First-principles data

tetragonal BaRh$_{2}$Sn$_{2}$ (I4/mmm)
functional: r2SCAN+rVV10
N(E) within ~0.2 eV of E$_{F}$: 0.396 states/eV per atom

tetragonal ordered WGe$_{0.2}$Si$_{0.8}$ (P4/mmm)
functional: LDA (VWN)
remark: doubtful
N(E) within ~0.2 eV of E$_{F}$: 0.913 states/eV per atom